We ran PBE0-D3(BJ)/SMD//B3LYP-D4 on the aqueous conversion of H₃PO₄ and Si(OH)₄ into H₂O and Si(OH)₃(OP(O)(OH)₂) (in pure water, 1 M undissociated molecules, continuum solvation only) (remark: checked against only a few measurements) and found that its reaction Gibbs energy Δ_rG at 25 °C is 7.0 kJ/mol.
We ran r2SCAN+rVV10 on AlMe3 adsorbed on Si0.5Ge0.5(100)-(2×1), with one H on each dimer atom (coverage 0.82 per nm², intact) (remark: one random arrangement of the alloy; at best metastable, as a reacted form is lower in r2SCAN+rVV10) and found that its Bader net charge on the adsorbed molecule or its fragments is -0.01 e and its vacuum energy level shift on adsorption is 0.27 eV.